r2SCAN+D3(BJ) run on ZnCuAl4O8 (F-43m) (remark: doubtful: it includes the strain energy of another functional's geometry) finished: energy of mixing from ZnAl2O4 and CuAl2O4 in the Fd-3m structure = 2.716 meV/atom